Simulation summary

trigonal Rh3TeBr7 (#156) was studied in r2SCAN+rVV10, where its Br 4p orbital occupancy per atom equals 5.2 and its centroid of the occupied Br 4p PDOS (E_VBM = 0) equals -2.98 eV.